DFT results

Formula; System; Theory; Remark; ²⁷Al isotropic hyperfine coupling constant [MHz]; Axial part b of the aluminum-27 hyperfine interaction (A∥ = A_iso + 2b) [MHz]
θ-alumina; F-for-O substitution, charge 0, spin 1/2, on the O site with 3 Al at a mean 1.79 Å, about Cs symmetry, nucleus: Al with 1 F at 1.81 Å and 5 O at 1.82 to 2.00 Å, 3.51 Å from the atom with the most spin; HSE06; "this charge is never the stable one; the isotropic part lacks core polarization"; 39.9; 2.34